Crystal & Space group & Case & experimental value & Functional & Remark & Result \\
\hline
PdNiIn$_{3}$ & No. 164 & - & - & MACE-MPA-0 (machine-learned potential) & - & volume 19.5 Å³/atom \\
(110)-oriented ordered Ta$_{0.375}$Nb$_{0.625}$ surface & No. 123 & d$_{slab}$ = 4.6 Å & - & GGA-PBEsol & - & work function 4.54 eV \\
V$_{2}$NiSi$_{2}$ & No. 12 & - & - & TM & - & density of states within about 0.2 eV of the Fermi level 0.476 states/eV per atom \\
ordered Hg$_{0.2}$Zn$_{0.8}$S$_{0.4}$Te$_{0.6}$ & No. 160 & - & - & DFT-LDA & doubtful: it includes the strain energy of another functional's geometry & formation energy -0.35 eV/atom \\
(010)-oriented Sc$_{2}$MnNiO$_{6}$ surface & No. 14 & d$_{slab}$ = 5.3 Å & - & r²SCAN+rVV10 & not the ground state & ionization energy 5.88 eV \\
(110)-oriented Zn$_{2}$OS surface & No. 122 & d$_{slab}$ = 5.2 Å & ZnO0.5S0.5 (alloy): band gap = 2.6 eV (films by pulsed laser deposition and ALD) & HSE12 & - & calculated band gap 3.52 eV \\
(100)-oriented ZrTiSn surface & No. 139 & d$_{slab}$ = 7.9 Å & - & r²SCAN & - & density of states within about 0.2 eV of the Fermi level 0.843 states/eV per atom; spin polarisation near the Fermi level 3.67 % \\
open-framework silicon (Si24) & No. 63 & beryllium on a lattice site (site 2 of 3), 1.67% Be-doped & - & HSE & doubtful: a missing or small moment may come from starting with too little spin, or none & net spin moment of the cell 0.000 μB; largest spin moment on one atom 0.000 μB \\